DFT results

Ca4Ga2Al (space group R-3m) by r2SCAN => ρph(300 K) in the ab plane 37.79 μΩ cm, c-axis ρe-ph at 300 K 54.31 μΩ cm, electron-phonon coupling strength λ 0.322, average distance an electron travels between collisions at 300 K 7.042 nm
Zr4SnC2Sb (space group P-6m2) by r2SCAN => ρph(300 K) in the ab plane 22.73 μΩ cm, c-axis ρe-ph at 300 K 70.31 μΩ cm, electron-phonon coupling strength λ 0.574, average distance an electron travels between collisions at 300 K 5.218 nm